Simulation summary

## sapphire (Al2O3), Ca replacing Al (Ca_Al), charge +1, spin 1, about C1 symmetry, nucleus: Ca with 6 O at 2.08 to 2.29 Å, part of the defect, 4.08 Å from the atom with the most spin
HSE06 results
remark: the isotropic part lacks core polarization
isotropic ⁴³Ca hyperfine coupling a: -11.6 MHz
anisotropic ⁴³Ca hyperfine constant b (A∥ = a + 2b): 1.72 MHz